According to r2SCAN0, Na3VO4 (trisodium orthovanadate) in No. 121 (under biaxial strain of +1.6% in the (001) plane) has a calculated smallest direct gap of 6.704 eV.
According to r2SCAN+D3(BJ), Al1 B3 P4 in No. 25 has a calculated smallest direct gap of 0.559 eV.
At the HSE level, ordered Sn0.5Si0.5O2 in No. 65 (at the lattice parameters of GeSiO4) shows a calculated smallest direct gap of 5.984 eV.
At the HSE level, beta-YDS in No. 12 (+1% axial strain along [001] at fixed cross-section) shows a calculated smallest direct gap of 6.525 eV.